* Na3AlSb2 (Ibam): DD-r2SCANH with spin-orbit coupling offset of the lowest direct gap above the band gap computed with DD-r²SCANH 0.38 eV